DFT results

Calculations on V_Ga^{0} in a sheet of gallium(II) sulfide (36-atom supercell) with DFT (PBE) (remark: doubtful) yield a work function Φ of 6.36 eV.
Calculations on the (010) surface of orthorhombic PtSi in Pnma (3.6 Å film) with DFT (PBE) yield a work function Φ of 5.01 eV. Experimentally, PtSi (Pnma) has a work function of 5.4 eV (approximate mid-value of reported values).
With DFT (PBEsol), we obtain for a (10-10)-oriented surface of chromium gallium carbide MAX phase (9.8 Å thick) a work function Φ of 4.02 eV.
With DFT (PBEsol), we obtain for a (11-20) slab of MgBi (approx. thickness 9 Å, Cd instead of the outermost Mg) a work function Φ of 3.87 eV.
With DFT (PBEsol), we obtain for a (001)-oriented surface of rock-salt scandium mononitride (13.6 Å thick) a work function Φ of 3.61 eV.
Calculations on the (0001) surface of TaGe2 in P6222 (6.7 Å film) with r2SCAN meta-GGA yield a work function Φ of 4.35 eV.
Calculations on a (100)-oriented surface of MnP-type nickel monosilicide in Pnma, no. 62 (7.6 Å thick) with DFT (PBEsol) yield a work function Φ of 4.86 eV. When NiSi (Pnma) is measured, the work function is 4.84 eV.
Calculations on a (010)-oriented surface of PdAuSn8 in C222, no. 21 (5.8 Å thick) with DFT (PBEsol) yield a work function Φ of 4.20 eV.